DFT results

Q: What does r2SCAN give for diffusion of the pair of substitutional Mn and a vacancy on Al sites in bulk CsCl-type RhAl (remark: not checked against measurements)?
A: The migration barrier is 2.71 eV.

Q: What does HSE06 give for a Ge-on-Y substitution (Ge_Y) in bixbyite Y₂O₃ (on the Y site with 6 O neighbours at a mean 2.28 Å, net spin 0 μB at charge -1 and 1 μB at charge -2, in a metastable form at charge -1) (remark: one vibration describes it poorly; from an extrapolated curve; such barriers missed their lab check, and real ones can be far lower)?
A: The Marcus capture barrier (electron capture at charge -1) is 0.12 eV.

Q: What does HSE06 give for the C–Sc complex (C_Si–Sc_Si) in 4H-SiC [P6₃mc] (in its lowest form at each charge) (remark: not checked against measurements)?
A: The change in formation energy at a hydrostatic volume change of -1.5% (charge 0) is 91 meV, the change in formation energy at a hydrostatic volume change of +1.5% (charge 0) is -95 meV, the change in formation energy at -2% biaxial strain in the (001) plane (charge 0) is 367 meV, the change in formation energy at +2% biaxial strain in the (001) plane (charge 0) is -481 meV, the change in formation energy at -1% strain under uniaxial stress along [100] in the most favourable orientation (charge 0) is -22 meV and the change in formation energy at +1% strain under uniaxial stress along [100] in the most favourable orientation (charge 0) is -147 meV.

Q: What does r2SCAN give for cubic RuSi [Pm3̄m] (in compression along [100], other stresses relaxed)?
A: The transverse strain (perpendicular to the load and to [010], at 0.8% compressive strain) is 0.2 %, the transverse strain (perpendicular to the load and to [010], at 2% compressive strain) is 0.4 %, the transverse strain (perpendicular to the load and to [010], at 4% compressive strain) is 0.9 %, the transverse strain (perpendicular to the load and to [010], at 6% compressive strain) is 1.4 %, the transverse strain (perpendicular to the load and to [010], at 8% compressive strain) is 1.9 % and the transverse strain (perpendicular to the load and to [010], at 10% compressive strain) is 2.5 %.

Task: estimate the r2SCAN-D4//ωB97X-D3(BJ) result for the gas-phase dissociative electron attachment e⁻ + MnCp(CO)(OH2) → Mn(CO)(OH2) + Cp⁻ (remark: not checked against measurements; a ground state's spin is unsure).
Answer: thermochemical threshold energy at 0 K 1.73 eV

Q: What does r2SCAN+rVV10 give for orthorhombic P [Cmce] (black-phosphorus-type structure, axes a < c < b, in tension along [100], other stresses relaxed) (remark: past the first instability in r2SCAN+rVV10)?
A: The true tensile stress (at 22.5% tensile strain) is 19.6 GPa, the true tensile stress (at 25% tensile strain) is 20.0 GPa, the true tensile stress (at 27.5% tensile strain) is 19.9 GPa and the true tensile stress (at 30% tensile strain) is 19.4 GPa.

Task: estimate the LAK on r2SCAN geometries result for an O atom (bonded to 2 In and 1 Ga; 3.30 Å from the defect) at an O vacancy (charge +2; the missing O was bonded to 1 In and 2 Ga; nearest metals Ga at 1.8 Å, In at 1.9 Å, Ga at 2.9 Å, Ga at 3.2 Å and In at 3.7 Å) in amorphous In-Ga mixed oxide with a molar In-to-Ga ratio of 1:1 (remark: such values missed their lab check; a learned potential made the glass).
Answer: quadrupole coupling C_Q of ¹⁷O 5.38 MHz

Task: estimate the r2SCAN result for an O atom (bonded to 4 In; 3.51 Å from the defect) at an O vacancy (charge 0; the missing O was bonded to 2 In and 2 Ga; nearest metals Ga at 1.5 Å, Ga at 1.7 Å, In at 2.5 Å, In at 2.7 Å and In at 3.6 Å) in amorphous In-Ga mixed oxide with a molar In-to-Ga ratio of 3:1 (remark: such values missed their lab check; a learned potential made the glass).
Answer: quadrupole coupling C_Q of ¹⁷O -1.61 MHz and field-gradient asymmetry η 0.31

Task: estimate the LAK ΔSCF on r2SCAN geometries result for an O atom (neighbours Ga at 1.87 Å (which has 4 O), Ga at 1.92 Å (5 O), In at 2.10 Å (6 O); 2.48 Å from the defect) at an O vacancy (charge +2; the missing O was bonded to 1 In and 2 Ga; nearest metals Ga at 2.1 Å, In at 2.2 Å, Ga at 2.6 Å, Ga at 2.8 Å and In at 3.6 Å) in amorphous In-Ga mixed oxide with a molar In-to-Ga ratio of 2:1 (remark: not checked against measurements; a learned potential made the glass; includes a lasting rearrangement of the glass; without the cell's charged background, about 0.2 eV higher per unit of positive charge).
Answer: core-level O 1s binding-energy shift (relative to its element's mean in the defect-free film) 0.48 eV

Q: What does transition-state theory on r2SCAN+rVV10 give for a single adatom of Mn at a step of type A (square microfacet) on Au(111) (remark: this method missed its lab check on barriers; only a scale, as the barrier is under 3 kT)?
A: The rate per path of hopping on the terrace (25 °C) is 7.9e+10 s⁻¹, the rate per path of hopping on the terrace (100 °C) is 1.4e+11 s⁻¹, the rate per path of hopping on the terrace (250 °C) is 2.8e+11 s⁻¹ and the rate per path of hopping on the terrace (400 °C) is 4.1e+11 s⁻¹.

Q: What does HSE06 give for Se on S's site beside a vacancy of S across the layer in free-standing monolayer 2H-MoS2 (remark: such values missed their lab check)?
A: The transition level above valence band (+1/0) is -0.13 eV, the transition level below conduction band (+1/0) is 2.35 eV, the transition level relative to the vacuum level (+1/0) is -6.50 eV, the transition level above valence band (0/-1) is 1.74 eV, the transition level below conduction band (0/-1) is 0.48 eV and the transition level relative to the vacuum level (0/-1) is -4.64 eV.

Q: What does r2SCAN+rVV10 + harmonic transition-state theory on rescaled rev-vdW-DF2 geometries and vibrations give for P diffusion into the Ni/Si-terminated NiSi(111) surface (axes b < a < c, 1.3 P atoms/nm², from its most stable site on the surface to that up to 2.15 Å deep) (remark: not checked against measurements; the saddle leads to a state with a displaced host atom)?
A: The log10 of the rate constant in s⁻¹ (200 °C) is -26.4, the log10 of the rate constant in s⁻¹ (300 °C) is -19.6 and the log10 of the rate constant in s⁻¹ (400 °C) is -14.8.

Task: estimate the DD-PBE0 on HSE06 geometries result for the Si–Si complex (Si_Hf–Si_Hf) in orthorhombic HfO₂ [Pca2₁] (charge -1, spin 1/2, about C1 symmetry, nucleus: O with 3 Hf at 2.05 to 2.19 Å, 2.74 Å from the atom with the most spin) (remark: this charge is never the stable one; the electron may be partly the host's own).
Answer: isotropic ¹⁷O hyperfine coupling a -19.5 MHz, axial ¹⁷O hyperfine coupling b (A∥ = a + 2b) -3.25 MHz, quadrupole coupling eQVzz/h of ¹⁷O 1.86 MHz and net spin on the atom (in its Voronoi cell) 0.033 electrons

Task: estimate the r2SCAN result for V migration by the vacancy mechanism in Ni2Al3 [P-3m1] (on Ni's site, paired with a vacancy of Ni).
Answer: Bader charge of V (at the transition state) 0.21 e, magnetic moment of V (at the transition state) 1.90 μB, relaxation volume (at the transition state) 8.9 Å³, shortest V-Al distance (at the transition state) 2.53 Å and shortest V-Ni distance (at the transition state) 2.69 Å

Task: estimate the HSE06 ΔSCF on HSE06+D3(BJ) geometries result for a Mo atom (bonded to 5 S at 2.37 to 2.39 Å; 2.4 Å from the defect's centre; 2.9 Å into the monolayer MoS2 from the other interface) at an S vacancy (charge -2; spin moment 2 μB; 1.6 Å into the monolayer MoS2 from the interface) in a stack of amorphous Al₂O₃ on single-layer MoS₂ (remark: atoms' shifts narrowly missed their lab check; one small model of the interface; the mean of any spin-split line).
Answer: core-level Mo 3d binding-energy shift (relative to the mean line inside the monolayer MoS2 without the defect) -1.68 eV

Q: What does rev-vdW-DF2 give for the H-elimination step cyclo[C(CH₂CH₃)CH₂CH₂CH₂CH₂]* → cyclo[C(CH₂CH₃)CH₂CH₂CH₂CH]* + H* on a CoSi₂(110) slab with Co/Si termination (remark: not checked against measurements)?
A: The reaction energy (each species adsorbed separately) is -0.18 eV.

Task: estimate the ωB97M-V/SMD//B3LYP-D4 result for the intermediate formed during Sc–N scission of the ScN model cluster ScF₂(H₂O)-NHSc(OH)₂(H₂O) by aqueous HCl (3 further explicit waters, etchant at 1 mol/L, its parts already together, a path on which the metal first binds the new group; at this point: with the bond whole and a new group other than water on the metal).
Answer: Sc-N Wiberg bond order (bond to the leaving group) 0.48, intrinsic atomic orbital charge on the central Sc 1.31 e, intrinsic atomic orbital charge on the leaving N -1.00 e and Sc-Cl Wiberg bond order (new bond) 0.60

Task: estimate the ωB97X-D3(BJ) result for the homogeneous gas reaction of IrCl(CO)₃ with N₂O yielding IrOCl(CO)₃ and N₂ by transfer of an oxygen atom.
Answer: activation entropy at 298 K and 1 bar (from separated reactants, singlet path) -125.3 J/(mol K) and zero-point contribution to the activation enthalpy (from separated reactants, singlet path) -8.6 kJ/mol

Q: What does HSE06 ΔSCF on r2SCAN geometries give for an In atom (neighbours O at 2.07, 2.11, 2.12, 2.22 and 2.52 Å; nearest metal Zn at 3.02 Å; 3.57 Å from the defect) at an O vacancy (charge +2; the missing O was bonded to 3 In and 1 Zn; nearest metals In at 2.1 Å, In at 2.4 Å, In at 2.7 Å, Zn at 2.8 Å and Zn at 3.4 Å) in In-Ga-Zn oxide (amorphous, 2:1:3 metal atomic ratio) (remark: not checked against measurements; a learned potential made the glass; includes a lasting rearrangement of the glass; without the cell's charged background, about 0.2 eV higher per unit of positive charge)?
A: The core-level In 3d binding-energy shift (relative to its element's mean in the defect-free film) is 0.48 eV.

Task: estimate the r2SCAN+rVV10//rev-vdW-DF2 result for the elementary step TaCl* → Ta* + Cl* on the Si-terminated TaSi₂(101̄2) surface bearing 5.2 pre-adsorbed Cl per nm² (1.53 nm² cell) (remark: the same calculation in rev-vdW-DF2 missed its lab check on clean surfaces' barriers; the barrier may be too high, as the path starts above the reactants' lowest state; the saddle has no imaginary mode on a rigid slab; the surface itself rearranges; the layer rearranges into a higher form than its reference, and a lower one may exist; the barrier may be too low, as DFT didn't follow the whole path).
Answer: energy of the transition state less that on the clean surface, both relative to the gas 2.43 eV

Q: What does RPBE//r2SCAN+rVV10 give for the reaction N(g) → N(surface) on initially bare Ru(10-10), after adsorbing 1.1 N per nm² (0.92 nm² cell) (remark: r2SCAN+rVV10 missed its lab check; r2SCAN+rVV10's magnetism here may be an artefact)?
A: The mean reaction energy (from zero up to this coverage) is -5.35 eV.

Q: What does HSE06 give for near-interface H interstitial in Si₂N₂O/Si(001) (0.5 Å into the Si from interface 1, bonded to 1 Si at charge +1, bonded to 1 Si at charge -1) (remark: one site in one model; this method missed its lab check)?
A: The isotropic Si-29 hyperfine coupling of the atom with the most spin (charge state 0) is -305.5 MHz.

Task: estimate the r2SCAN+rVV10 result for the reaction BCl* → B* + Cl* (decomposition of an adsorbed fragment; the group's Cl moves to a surface Ge atom that is two bonds from its site) bridging the two atoms of one dimer (Ge and Ge) on otherwise bare Si(001) 2×1 surface whose outermost layer is Ge (2.36 nm² cell) (remark: a state with two lone dangling bonds may have a lower, spin-polarized form; the reference surface isn't in its lowest form).
Answer: length of the new Cl-Ge bond in the product 2.21 Å

Task: estimate the r2SCAN on HSE06 geometries result for interstitial Rh in alpha-Al2O3 [R-3c] (charge +1, spin 1, about S6 symmetry, nucleus: O with 4 Al at 1.85 to 1.98 Å, 4.66 Å from the atom with the most spin, mean of 6 alike).
Answer: quadrupole coupling eQVzz/h of ¹⁷O 2.25 MHz and net spin on the atom (in its Voronoi cell) 0.003 electrons